r²SCAN gives KTi3ON3 (space group P4/nmm) an atomic volume of 12.7 A^3/atom.
r²SCAN predicts that Nb2Ni8TlSb2 (space group I4/mmm) has an atomic volume of 16.0 A^3/atom.
r²SCAN predicts that the (100) surface of ZnGaAlSiN4 (space group Pc) has a specific surface energy of 2.26 J/m^2.
r²SCAN gives Lu2Si3O3N4 (space group P-42_1m) an atomic volume of 11.5 A^3/atom.
r²SCAN predicts that Co3Cu (space group R-3m) (remark: the magnetic order is undecided) has a highest magnetic moment on any atom of 1.96 Bohr magnetons, a saturation magnetisation μ_0M_s of 0.00 T, an abs(P(EF)) of 0.00 % and a lowest energy among non-FM spin configurations, referenced to FM of -1 meV per magnetic atom.
r2SCAN+rVV10 gives Y2MgTe4 (space group Fd-3m) a crystal density of 4.86 g/cc, a ΔE vs. competing phases of 11 meV/atom and a cohesive energy per atom of 4.40 eV per atom.
r²SCAN predicts that the (001) surface plane of PdHgAl (space group P4mm) has a specific surface energy of 0.47 J/m^2.
r²SCAN predicts that AuTh2Nb3O12 (space group C2/c) has an E_f of -3.03 eV per atom.
r²SCAN gives the (10-1) surface plane of MgCdHf2N4 (space group P2/c) a specific surface energy of 1.17 J/m^2.
r²SCAN gives Sc6HfNb5O24 (space group P-1) a crystal density of 5.09 g/cc and a ΔE vs. competing phases of 38 meV/atom.
r2SCAN+rVV10 gives CsRh4Pd6Zn4As4 (space group I4/mmm) a rigidity modulus of 50 GPa and a Young's modulus of 128 GPa.
r2SCAN+rVV10 gives TlCrTe2 (space group R-3m) an E_f of -0.42 eV per atom.
r2SCAN+rVV10 predicts that the (110) surface of NaAlTe2 (space group I4/mcm) has an ionization potential (IP) of 4.11 eV.
r²SCAN predicts that the (130) surface plane of B4O3N2 (space group Cm) (remark: may be polar) has a specific surface energy of 2.03 J/m^2.
r2SCAN+rVV10 gives ZrSi3S8 (space group P2_1) a B0 of 20 GPa.
r2SCAN+rVV10 gives the (10-14) surface of InGa4Sb5 (space group R3m) a specific surface energy of 0.79 J/m^2.